First-principles data

Calculations on Al-Ta co-doped m-Hf$_{0.5}$Zr$_{0.5}$O$_{2}$ (P21/c), 6.25 cat% Al and 6.25 cat% Ta (clamped to the polar phase's (001) plane at +2% biaxial strain, in its own lowest orientation, one quasi-random Hf14Zr14Al2Ta2O64 cell) with r²SCAN (remark: not checked against measurements) yield a mean static permittivity (at fixed strain) of 19.4, a static permittivity normal to the film (at fixed strain, with its long axis in the film's plane and its twofold axis in the film's plane) of 21.8, a mean optical permittivity of 4.67, a lowest principal static permittivity (at fixed strain) of 16.3, a middle principal static permittivity (at fixed strain) of 19.9 and a highest principal static permittivity (at fixed strain) of 21.9.
With r2SCAN-D4/SMD//B3LYP-D4, we obtain for the breaking of the gallium–oxygen bond by HF in water in the Ga(OH)$_{2}$(H$_{2}$O)–OIn(OH)$_{2}$(H$_{2}$O) cluster model of indium, gallium, zinc or tin oxide (for example IGZO or ITO) (3 further explicit waters, etchant at 1 mol/L, a path on which the metal first binds the new group) (remark: this method missed its lab check; the change with temperature is unreliable; the metal has fewer neighbors than in many solids, so may react far more easily than its film; the metal may hold too few waters; ωB97M-V's barriers on metals are below measured ones; forms with a further bridge, which can be much lower, were left out) a log10 of the Eyring rate per bond in s⁻¹ (80 °C, 1 mol/L of etchant) of 8.5.
With scalar-relativistic r2SCAN, we obtain for the Ti–Pb pair (neutral atoms, isolated) (lowest electronic state found, relative to the separate atoms) (remark: not checked against measurements; r2SCAN's free Ti atom has a configuration that isn't the lowest in CCSD(T); lacks spin-orbit coupling, which matters here) an interaction energy (1.6 Å apart) of 16.95 eV, an interaction energy (1.8 Å apart) of 6.867 eV, an interaction energy (2 Å apart) of 2.152 eV, an interaction energy (2.2 Å apart) of -0.172 eV and an interaction energy (2.4 Å apart) of -1.292 eV.
With ωB97X-D3(BJ), we obtain for the gas-phase reaction NbF$_{5}$ + N$_{2}$H$_{4}$ → Nb(NH$_{2}$NH)F$_{4}$ + HF an activation entropy at 298 K and 1 bar (from separated reactants, singlet path) of -179.2 J/(mol K) and a zero-point contribution to the activation enthalpy (from separated reactants, singlet path) of 2.2 kJ/mol.
Calculations on an adlayer of dmbd on Ru(10-15) (1.69 nm² cell, dmbd: 2,3-dimethylbutadiene) with optB88-vdW//rev-vdW-DF2 (remark: not checked against measurements) yield a mean adsorption energy per adsorbate (negative if bound) (0.6 per nm²) of -3.09 eV, a mean adsorption energy per adsorbate (negative if bound) (1.2 per nm²) of -3.00 eV, a mean adsorption energy per adsorbate (negative if bound) (1.8 per nm²) of -2.91 eV, a mean adsorption energy per adsorbate (negative if bound) (2.4 per nm²) of -2.74 eV and a mean adsorption energy per adsorbate (negative if bound) (3.0 per nm²) of -2.05 eV.
With HSE06 on r2SCAN+rVV10 geometries, we obtain for Hf$_{0.5}$Zr$_{0.5}$O$_{2}$:Pb (Pca2₁, 9.38% cation-site substitution, 4.69% of O sites vacant for charge balance) (stress-free, one quasi-random Zr15Hf14Pb3O61 cell, lowest unconstrained path found for polarization reversal in 32 formula units) (remark: not checked against measurements) a switching barrier of 52.2 meV per formula unit.
With HSE, we obtain for a Si vacancy with added 3 H near the interface of SiO2 on Si(001) (model 3) (3.4 Å into the Si from interface 1) (remark: one site in one model) a net spin moment (charge state +1) of 0.00 μB.
With r2SCAN+rVV10, we obtain for initially pristine wurtzite-phase ZnO (10$\bar{1}$0), with 8.9 O per nm² replaced by S (1.34 nm² cell) (remark: a rebuilt layer, which a real surface needn't reach) a mean Bader charge before the modification (lifted surface Zn bonded to 2 S of the added atoms) of 1.29 e, a mean Bader charge after the modification (lifted surface Zn bonded to 2 S of the added atoms) of 1.04 e, a mean length of the intact back bonds to O before the modification (lifted surface Zn bonded to 2 S of the added atoms) of 1.907 Å and a mean length of the intact back bonds to O after the modification (lifted surface Zn bonded to 2 S of the added atoms) of 1.843 Å.
With DD-RSH-CAM, we obtain for vanadium (V, which isn't a vacancy) on Zn's site in ZnInGaO4 (R3m) (remark: a further charge may be stable; this method missed its lab check) a highest stable charge of 3 e and a lowest stable charge of 0.00 e.
With transition-state theory on optB88-vdW//r2SCAN+rVV10, we obtain for the reaction [C4H9S]* + MoCl5 → Cl* + [C4H9S]MoCl4 at a full inhibitor layer of butanethiol (bound by BuSH → C4H9S* + ½ H2; 6.1 per nm²), less one molecule per cell, on Cu(111) (clean surface) (1.48 nm² cell, gas at 10 Pa) (remark: not checked against measurements; each molecule is taken to wait as the bound ion; from a constrained structure, not a true saddle; the top may be a constrained point on the way into the layer; with estimated vibrations) a log10 of the reaction probability per collision (400 °C) of 0.0.
Calculations on a Zn atom (bonded to 5 O; 3.88 Å from the defect) at interstitial H (charge -1; as H on metal; nearest metals Ga at 1.6 Å, Ga at 2.4 Å, Zn at 2.4 Å, Zn at 2.9 Å and In at 3.2 Å) in amorphous In-Ga-Zn oxide (In:Ga:Zn = 5:1:6) with LAK on r2SCAN geometries (remark: such values missed their lab check; a learned potential made the glass; usually not the lowest form at this charge; the sign means little, as η is near 1) yield a quadrupole coupling C_Q of ⁶⁷Zn of 27.0 MHz.
Calculations on [Ga(C$_{6}$H$_{5}$N$_{3}$)(OH)(H$_{2}$O)$_{4}$]2+ (solvent: water) (octahedral, singlet, ligand bound by 1 ring N, protonated at ring N; ligand, in any protonation state: benzotriazole) with ωB97M-V/SMD//B3LYP-D4 with no outer waters yield an intrinsic atomic orbital charge on Ga of 1.32 e, an intrinsic atomic orbital charge on the benzotriazole ligand of 0.33 e, an intrinsic atomic orbital charge on the hydroxide ligand of -0.55 e, a mean intrinsic atomic orbital charge per water ligand of 0.22 e and an intrinsic atomic orbital charge on the most positive H of 0.449 e.
Calculations on SiCl4 adsorbed on bare Ta(110) (coverage 0.81 per nm², reacted: split into SiCl (on Ta) and 3 × Cl (on Ta), 3 Si-Cl bonds opened) with rev-vdW-DF2 (remark: the same calculation in r2SCAN+rVV10 missed its lab check; other products may be lower) yield a reactive adsorption energy from the gas (negative if exothermic) of -6.53 eV.
With HSE06 (relaxed in HSE06), we obtain for nitrogen incorporated in place of oxygen in an amorphous oxide of In, Ga and Zn in the atomic ratio 1:3:2 (at an O site originally bonded to Ga at 1.87 Å, In at 2.07 Å, In at 2.07 Å) (remark: a learned potential made the glass; not checked against measurements, and a related check on crystals missed; one site in one model) an effective correlation energy U of 1.30 eV.
With scalar-relativistic r2SCAN, we obtain for an isolated pair of neutral Ar and Os atoms (lowest electronic state found, positive if the Os end is positive) a dipole moment (2.2 Å apart) of -3.01 D, a dipole moment (2.4 Å apart) of -2.50 D, a dipole moment (2.6 Å apart) of -1.99 D, a dipole moment (2.8 Å apart) of -1.52 D, a dipole moment (3 Å apart) of -1.12 D and a dipole moment (3.25 Å apart) of -0.73 D.
Calculations on the gas-phase dissociative electron attachment e⁻ + SiMe3(NMe2) → SiMe2(NMe2) + CH3⁻ with PBE0-D3(BJ)//ωB97X-D3(BJ) (remark: not checked against measurements) yield a thermochemical threshold energy at 0 K of 3.77 eV.
With PBE0-D3(BJ), we obtain for the gas-phase reaction AlCl2(OiPr) → AlHCl2 + Me2CO a magnitude of the transition state's imaginary frequency of 366 cm-1, a C-H distance in the transition state (breaking bond) of 1.954 Å, a Al-O distance in the transition state (breaking bond) of 1.845 Å and a Al-H distance in the transition state (forming bond) of 1.643 Å.
With RPBE//rev-vdW-DF2, we obtain for SiHCl on CsCl-type RuSi(110) terminated by both Ru and Si (remark: the same calculation in rev-vdW-DF2 missed its lab check) a formation energy (against SiH4(g), HCl(g) and H2(g)) of -1.17 eV.
Calculations on the NH$_{3}$ + I → NH$_{2}$ + HI reaction with all species adsorbed on Co(0001) with r2SCAN+rVV10//rev-vdW-DF2 (remark: not checked against measurements) yield a reaction energy (each species adsorbed separately) of 2.09 eV.
Calculations on the $\mathrm{Al_{i}}$ defect in aluminum nitride (charge +3) with r²SCAN yield a Bader charge of Al (one atom 0.0 Å from the defect's centre) of 2.39 e, a Bader charge of N (one atom 1.8 Å from the defect's centre) of -2.38 e, a Bader charge of N (mean over 2 atoms 2.0 Å from the defect's centre) of -2.44 e, a Bader charge of N (mean over 2 atoms 2.1 Å from the defect's centre) of -2.43 e, a Bader charge of Al (mean over 3 atoms 2.4 Å from the defect's centre) of 2.39 e and a Bader charge of Al (mean over 2 atoms 2.5 Å from the defect's centre) of 2.39 e.
Calculations on an O atom (bonded to Mo) of intact adsorbed MoOCl4 on α-cristobalite SiO2(101) with 4.9 single silanols per nm² (coverage 0.61 per nm²) with r2SCAN on r2SCAN+rVV10 geometries yield a Bader charge of O (ground state) of -0.65 e, a Bader charge of O (with the core hole, counting its charge) of -0.45 e and an adsorbate's gain of Bader electrons with the core hole (which overstates the charge transfer) of 0.11.
Calculations on an H atom (neighbours Zn at 1.93 Å (which has 4 O), In at 2.12 Å (5 O), In at 2.19 Å (5 O); nearest O at 2.81 and 2.84 Å) at an O vacancy holding one H (charge +1; as H on metal; the missing O was bonded to 2 In and 2 Zn; nearest metals Zn at 2.0 Å, In at 2.2 Å, In at 2.2 Å, Zn at 2.5 Å and Zn at 3.5 Å) in amorphous multicomponent oxide with In, Ga and Zn cations in a mole ratio of 2:1:1 with r²SCAN (remark: such values missed their lab check, which had only other elements; a learned potential made the glass) yield a quadrupole coupling C_Q of ²H of -0.021 MHz and a field-gradient asymmetry η of 0.55.
With HSE06 ΔSCF, we obtain for an O atom (bonded to 1 Si at 1.69 Å and 2 Al at 1.76 to 1.91 Å; 2.5 Å from the defect's centre; 1.0 Å into the amorphous Al2O3 from the interface) at an O vacancy with added H (charge +1; 0.3 Å into the amorphous Al2O3 from the interface) in a stack of a-Al$_{2}$O$_{3}$-coated a-SiO$_{2}$ (remark: atoms' shifts narrowly missed their lab check; one small model of the interface; includes a wider rearrangement of the stack) a core-level O 1s binding-energy shift (relative to the same atom without the defect) of 1.12 eV.
Calculations on the $\mathrm{Hf_{Ge}}$ defect in zinc blende GeSi (ordered model, neutral, Hf relaxed off the site, 1e20 defects/cm³) with r2SCAN + T-matrix and Boltzmann transport (remark: this method missed its lab check; the real, disordered material conducts heat much less well) yield a reduction of the lattice thermal conductivity at 300 K of 78 % and an added thermal resistivity at 300 K of 28 m K/kW.